We ran PBEsol on FeCo3 in C2/c and found that its enthalpy of formation is 0.03 eV per atom.

We ran PBE on a sheet of CdMnBrCl3 (remark: doubtful) and found that its valence band maximum below the vacuum level is 6.20 eV.

When a Zn dopant on an Y site in YAlN2 in R-3m (1 out of 7) is calculated with r2SCAN, the unit-cell edge length a is 3.163 Å, the unit cell dimension c is 15.40 Å, the ⟨dNN⟩ (dopant site, 6-fold coordination) is 2.287 Å and the per-atom volume change ΔV/V0 is -2.473 %.

When the (11-20) ordered Ga0.5Al0.5P0.5Sb0.5 surface in R3m (4.1 Å thick film) is calculated with HSE06@PBE, the calculated smallest valence-to-conduction band gap at the same k-point is 2.316 eV.

We ran LDA on Sb substituting for Si (site 3 of 6) in SiGe in P3m1 (1 in 18) and found that its energy of substitution is 0.93 eV.

When Sn2Pb2Si4C5Ge3 in Pm is calculated with optB86b-vdW (remark: doubtful: it includes the strain energy of another functional's geometry), the alloy formation enthalpy from the Pm parent compounds Sn4Si4C5Ge3 and Pb4Si4C5Ge3 is -18.04 meV/atom.

When a freestanding sheet of H2NiO2 in P-3m1 (N = 3 layers) is calculated with HSE06, the electron affinity χ is 1.11 eV.

We ran PBEsol on a C dopant on a N site in rock salt indium mononitride (1 out of 16) (remark: doubtful: the average over energy may be far from the value at the Fermi level itself, and can even change the other way) and found that its electronic density of states near the Fermi level (within about 0.4 eV) is 0.266 states/eV per atom.

We ran HSE03 on the (100) surface of Cu2GaBSe4 in I-4 (10.8 Å film) and found that its valence band maximum below the vacuum level is 5.71 eV.

We ran PBEsol on the (11-20) facet of zinc silicon nitride (ZnSiN2) in R3m (7.7 Å thick film) and found that its valence band maximum below the vacuum level is 5.57 eV.

When the (111) facet of dicopper oxide (Cu2O) in Pn-3m (4.9 Å thick film) is calculated with PBE, the electron affinity χ is 4.53 eV. As measured, Cu2O (Pn-3m) has an electron affinity of 3.1 eV (approximate value).

When the (010) Ti2N2O surface in Cc (7.7 Å thick film) is calculated with MACE-MPA-0 (machine-learned potential), the surface energy σ is 1.26 J/m^2.

When a (10-10)-oriented film of vanadium monophosphide (VP) (about 8 Å thick, with arsenic in place of the outermost phosphorus) is calculated with LDA (remark: doubtful), the work function Φ is 5.01 eV.

When the (11-20) surface of SrCuP in P63/mmc (4.1 Å film) is calculated with PBE, the mean NN distance is 2.476 Å, the distance between the top and bottom atomic planes of the slab is 2.081 Å and the smallest interatomic separation is 2.223 Å.

When a Si dopant on a N site (next to 2 Ga and 2 In) in In2GaN2As in C2 (1 out of 10) is calculated with PBEsol, the electronic density of states near the Fermi level (within about 0.4 eV) is 0.111 states/eV per atom.

We ran PBEsol on the (11-20) Sn3CGe2 surface in P3m1 (6.1 Å thick film) (remark: doubtful) and found that its electronic density of states near the Fermi level (within about 0.2 eV) is 0.253 states/eV per atom.

We ran SevenNet-l3i5+D3(BJ) (machine-learned potential) on In5GaSb5As in Cm and found that its shear modulus (VRH average) is 13.37 GPa, its polycrystalline Young's modulus (Hill) is 36.34 GPa, its maximum phonon frequency at Γ (simulation cell) is 205.8 cm^-1, its alloy formation enthalpy from the Cm parent compounds In5GaAs6 and In5GaSb6 is 7.906 meV/atom, its Poisson's ratio (Voigt–Reuss–Hill average) is 0.359 and its estimated Vickers hardness (empirical correlation) is 2.018 GPa.

When a Fe dopant on a Ru site in RuIrSi4 in P4/mmm (1 out of 4) is calculated with PBEsol, the electronic density of states near the Fermi level (within about 0.4 eV) is 0.537 states/eV per atom.

When ZrSnSe4 in C2/m is calculated with PBE+D3(BJ), the electronic density of states near the Fermi level (within about 0.2 eV) is 0.247 states/eV per atom.

When the (11-20) surface of PtCoO2 in R-3m (4.3 Å film) is calculated with r²SCAN+rVV10 (remark: doubtful: it includes the strain energy of another functional's geometry), the surface energy σ is 2.34 J/m^2.

When an In dopant on a Ge site in ordered Si0.75Ge0.25C in P-43m (1 out of 4) is calculated with PBE (remark: doubtful), the energy of substitution is 2.88 eV.

When a freestanding sheet of ordered In0.5Ga0.5S0.5Se0.5 in R3m (N = 2 layers) is calculated with PBE+D3(BJ), the effective mass of electrons is 0.16 m0.

When a (0001)-oriented film of metallic silver (Ag) (about 10 Å thick, with gold in place of the outermost silver) is calculated with r2SCAN (remark: doubtful), the electronic density of states near the Fermi level (within about 0.2 eV) is 0.265 states/eV per atom.

When a Cd dopant on a Ga site in ordered Mo3Ga0.5Al0.5 in Pm-3 (1 out of 4) is calculated with PBEsol, the unit-cell edge length a is 4.929 Å, the ⟨dNN⟩ (dopant site, 12-fold coordination) is 2.797 Å and the per-atom volume change ΔV/V0 is 1.014 %.